Computed values

GGA-PBEsol predicts that the (10-10) facet of In$_{3}$AuNi$_{2}$Y$_{3}$ in P-62m (13.0 Å thick film) (remark: doubtful) has a mean density of states in a window of roughly ±0.2 eV centred on E$_{F}$ of 0.796 states/eV per atom.
BEEF-vdW predicts that ZnNiCoGe in F-43m has a mean density of states in a window of roughly ±0.4 eV centred on E$_{F}$ of 0.615 states/eV per atom, a degree of spin polarisation around E$_{F}$ of -19.03 % and a maximum site-projected spin moment of 0.667 Bohr magnetons.
r²SCAN predicts that chalcopyrite CdSiSb$_{2}$ has a harmonic mean of the directional hole effective masses of 0.091 m₀.
MACE-MPA-0 (machine-learned potential) predicts that Cu$_{3}$NiCo$_{6}$ in P3m1 has a formation enthalpy of 0.07 eV atom⁻¹.
HSE gives a two-dimensional crystal of Sn$_{3}$Se$_{4}$ in R-3m (1L) (remark: doubtful) a mean density of states in a window of roughly ±0.2 eV centred on E$_{F}$ of 0.359 states/eV per atom.
GGA-PBEsol predicts that Cd substituting for In in InNiLa in P31m (site fraction 1/9) has a mean density of states in a window of roughly ±0.4 eV centred on E$_{F}$ of 0.720 states/eV per atom.
GGA-PBEsol gives the (001) facet of Ni$_{6}$RhZr$_{2}$ in C2/m (18.0 Å thick film) a mean density of states in a window of roughly ±0.2 eV centred on E$_{F}$ of 1.095 states/eV per atom.
HSE predicts that ordered PbSi$_{1.5}$Ge$_{2.5}$ in Imm2 has a calculated electronic band gap of 0.00 eV.
HSE predicts that FePSe in P2$_{1}$/c has a harmonic mean of the directional hole effective masses of 1.256 m₀.
When undoped GaS (P63/mmc) is measured, the band gap is 2.5 eV. HSE06+D3(BJ) predicts that Al substituting for Ga in β-GaS in P63/mmc (1 in 16) has a calculated largest energy gap near the Fermi level of 2.363 eV and a calculated energy gap between occupied and unoccupied states of 2.363 eV.
SevenNet-0 (machine-learned potential) predicts that a neutral vacancy on the Fe sublattice (site 1 of 3) in CoFe$_{7}$ in I4/mmm (32-atom simulation cell, Co-rich chemical potentials) has an E$_{form}$ of 1.13 eV.
LDA gives a neutral vacancy on the Se sublattice in ZnCd$_{2}$S$_{2}$Se in P3m1 (24-atom cell, chemical potentials of the pure elements) (remark: doubtful: it includes the strain energy of another functional's geometry) an E$_{form}$ of 2.59 eV.
Experimentally, SiO2 (quartz, P3121) has a band gap of 9.0 eV (approximate). DD-RSH-CAM gives SiO$_{2}$ in P6$_{3}$22 a calculated largest energy gap near the Fermi level of 10.97 eV and a calculated energy gap between occupied and unoccupied states of 10.97 eV.
PET-OMAD-S (machine-learned potential) predicts that the (110) facet of WZrO$_{4}$ in I4$_{1}$/amd (5.2 Å thick film) has a surface energy per unit area of 1.44 J/m^2.
r2SCAN+SOC predicts that the (101) surface of ScTi2Ga4 in I4/mmm (16.6 Å film) has a work function of 4.54 eV.
r2SCAN+SOC gives a neutral La antisite on the Pt site (4-fold site) in Pt$_{3}$IrLa$_{2}$Si$_{4}$ in P-4m2 (40 atoms per supercell) a mean density of states in a window of roughly ±0.4 eV centred on E$_{F}$ of 0.417 states/eV per atom.
r²SCAN gives a neutral vacancy on the Si sublattice (6-fold site) in Sr$_{10}$Si$_{10}$O in C2/m (42-atom cell, chemical potentials of the pure elements) an E$_{form}$ of 1.67 eV.
PET-OMat-S (machine-learned potential) predicts that the (010) facet of Ru$_{2}$MoNb$_{3}$ in Cmmm (13.4 Å thick film) has a surface energy per unit area of 2.05 J/m^2.
GGA-PBEsol predicts that Zr$_{6}$N$_{6}$Te$_{2}$S in P-31m (remark: doubtful: the cell and its end members may not have kept one structure) has an alloy formation enthalpy from the P-3m1 parent compounds Zr$_{2}$N$_{2}$Te and Zr$_{2}$N$_{2}$S of 41.34 meV per atom.
Experimentally, undoped ZrSiO4 (amorphous) has a band gap of 6.0 eV. optB88-vdW predicts that In substituting for Si in reidite (ZrSiO$_{4}$) (site fraction 1/10) has a calculated largest energy gap near the Fermi level of 4.081 eV and a calculated energy gap between occupied and unoccupied states of 0.000 eV.
GGA-PBEsol gives Ag2InBS4 in I-4 a V/N of 19.6 Å3/atom.
OFR2 predicts that Ti5Nb5Mo2 in C2/m has a mean density of states in a window of roughly ±0.4 eV centred on E$_{F}$ of 1.438 states/eV per atom.
WC predicts that the (110) facet of Co$_{2}$CrGe in Fm-3m (8.0 Å thick film) has a mean density of states in a window of roughly ±0.2 eV centred on E$_{F}$ of 1.091 states/eV per atom, a degree of spin polarisation around E$_{F}$ of 63.01 % and a maximum site-projected spin moment of 2.812 Bohr magnetons.
HSE gives Mo substituting for Mg in Mg2Si in Fm-3m (1 in 16) (remark: doubtful: the moment doesn't fit the electron count, so bands are partly filled on this k-mesh) a calculated energy gap between occupied and unoccupied states of 0.000 eV, a net spin magnetisation per cell of 2.75 Bohr magnetons and a maximum site-projected spin moment of 1.572 Bohr magnetons.